Computed values

According to rev-vdW-DF2, an antiparallel bilayer of CdI2-type ZnBr2 on HfSe2 sliding from AbC AcB to AbC BaC stacking (sites lettered from the bottom, anions in capitals, strained to a common lattice) (remark: not checked against measurements) has an in-plane lattice constant of 3.738 Å, a change in the electrostatic potential offset (upper vacuum plateau minus lower) of -70.8 mV and a switchable 2D sheet polarization (half the size of the change in dipole per area normal to the plane) of 0.313 pC/m.
At the DFT-PBEsol level, a single Au adatom on Al(100) (remark: the same calculation in r2SCAN+rVV10 missed its lab check on metal adatoms) shows a ΔE_ads from the free atom (negative = exothermic) of -4.491 eV.
According to LC-ωPBE-D3(BJ)/SMD//B3LYP-D4, Si-Si oxidation in the Si(SiH3)F2-SiH3 silicon cluster model by H2O2(aq) (2 extra explicit H2O, [etchant] = 1 M, multistep oxidation pathway) (remark: this method missed its lab check) has a free energy of the pre-reaction complex with respect to the isolated reactants at 25 °C of 19.8 kJ mol⁻¹, a ΔG(INT) vs. separated reactants (adduct, 25 °C) of 43.9 kJ mol⁻¹, a Gibbs free energy of TS2 (Si–O bond formation, Si–Si and O–O bond cleavage, 2 H transfers) relative to the separated reactants at 25 °C of 76.2 kJ mol⁻¹ and a product-complex free energy at 25 °C, referenced to the free reactants of -517.1 kJ mol⁻¹.
According to rev-vdW-DF2, an ordered monolayer of the thiol C10H5F17S (R-SH → RS* + H*, R = 1H,1H,2H,2H-perfluorodecyl, H* on a surface anion) on clean (1-102) facet of α-phase Al2O3 (Γ = 2.74 molecules nm⁻², 2/cell) has a number of gauche defects in the tails of 2 per cell, an average number of bonds to the surface of 1.5 per molecule, a mean d(S_mol–Al_surf) of 2.32 Å and a molecule–substrate bond length d(F–Al) of 2.08 Å.
According to ωB97M-V//ωB97X-D3(BJ), the vapor-phase conversion of ZrCl4 and BBr3 into ZrBrCl3 and BBr2Cl by exchange of ligands (remark: not checked against measurements) has a singlet TS enthalpy at 298 K with respect to the isolated reactants (step 2 of 2) of -3.9 kJ mol⁻¹.
At the DFT-PBEsol level, interstitial Pt in wurtzite ZnO (space group P63mc) (in the lowest form on its migration path) (remark: a rival form or path lies close; not checked against measurements) shows a relaxation volume ΔV_rel of the 0 charge state of 19.0 Å³.
According to ωB97M(2) with measured sublimation enthalpies, the reaction Pt(CH3)3Cp(g) + 71/4 O3(g) → Pt(s) + 8 CO2(g) + 21/4 H2(g) + 71/4 O2(g) + 7/4 H2O(g) (remark: the same calculation in ωB97M-V missed its lab check) has a ΔH(298 K) of reaction of -71.41 eV.
According to r2SCAN+rVV10, the etch step (*N)(*O)2SiF + HF(g) → (*O)2SiF2 + *NH (HF breaking the Si-N back bond) on amorphous Si2N2O surface with 1.7 NH2/nm², 3.4 OH/nm² and 3.4 NH/nm² (reacting Si (pre-reaction bonds Si–F 1.59, Si–O 1.62/1.62, Si–N 1.70 Å), 1.70 Å bond broken, 1.18 nm² slab cell) (remark: its edge-sharing tetrahedra may be unusually reactive; one patch of a glass that a learned potential made; one site of one small amorphous model; the surface is metastable, as it has a lower form) has a theoretical thin-slab band gap including surface states with the products adsorbed of 4.46 eV.
According to DFT (r2SCAN), a freestanding 1.23-nm-thick (11-20)-oriented thin film of Cu2Al3 (space group P-3m1) (conduction along [0001] at 300 K, 6 atomic planes thick) (remark: not checked against measurements) has a ballistic conductance per unit width of 8.00 G₀/nm, an area-normalized ballistic conductance of 0.504 ×10¹⁵ S/m², a conductance per unit cross section relative to bulk in the ballistic limit of 0.949 and a fraction of bulk conductivity at the same constant scattering time of 0.791.
According to DFT (r2SCAN), an O atom (neighbours Ga at 1.92 Å (which has 4 O), Ga at 2.00 Å (4 O), Zn at 2.06 Å (4 O), Zn at 2.26 Å (4 O); 2.39 Å from the defect) at an O vacancy (charge +2; the missing O was bonded to 1 Ga and 3 Zn; nearest metals Ga at 2.0 Å, Zn at 2.1 Å, Zn at 2.7 Å, Zn at 2.8 Å and Ga at 3.4 Å) in amorphous In-Ga-Zn oxide (In:Ga:Zn = 1:3:6) (remark: not checked against measurements; a learned potential made the glass; without the cell's charged background, about 0.2 eV higher per unit of positive charge; with the core hole its sign may differ) has an initial-state oxygen 1s core-electron binding energy minus its mean value in the film without defects of 1.29 eV and an initial-state O 1s core-level shift (CLS) from the same atom's binding energy in the pristine structure of 1.26 eV.
According to HSE06 on r2SCAN geometries, a Ga atom (bonded to 4 O; 3.51 Å from the defect) at an O vacancy (charge 0; the missing O was bonded to 2 Ga and 1 Zn; nearest metals Zn at 1.5 Å, Ga at 1.8 Å, Ga at 2.1 Å, Zn at 3.1 Å and Zn at 3.3 Å) in amorphous In-Ga-Zn oxide (In:Ga:Zn = 1:1:2) (remark: such values missed their lab check; a learned potential made the glass; includes a lasting rearrangement of the glass) has a ⁷¹Ga NMR quadrupolar coupling parameter C_Q of -22.5 MHz.
At the rev-vdW-DF2 level, the reaction Ru(cymene)(tmm)* → Ru(cyclo[C(CH(CH3)2)CHCHC(CH2)CHCH])(tmm)* + H* on Ru(0001) precovered with 7.5 O per nm² (1.59 nm² cell, cymene: p-cymene, tmm: trimethylenemethane) (remark: this method missed its lab check on clean surfaces' barriers; the barrier may be too high, as the path starts above the reactants' lowest state) shows an Ea from the adsorbed reactant of 0.71 eV and a TS energy shift, covered minus clean surface, gas-referenced of 0.60 eV.